hydroxylated α-cristobalite SiO2(101) (single silanols, 4.9 OH/nm²), gain peak (mostly the antisymmetric Si-O stretch of O bonded to two Si) in the infrared difference spectrum (after less before, reacting groups only, field normal to the surface, 20 cm-1 line width) of the step O-SiMe3* + SiH(NMe2)3 → O-SiH(NMe2)2* + SiMe3(NMe2) (earlier: SiMe3(NMe2) binds at O-H and loses NMe2 as HNMe2), slab model with a cell area of 1.6 nm² by r2SCAN+rVV10 (remark: such values missed their lab check in r2SCAN+rVV10; the product may have lower forms) => harm. freq. 1111 1/cm